Crystal, System, Method, Si–N–Al bond angle [°]
α-quartz SiO2, "Al_Si–N_O pair, charge 0, C1 symmetry, atom: the defect's N, with 1 Si and 1 Al as neighbours", r²SCAN, 149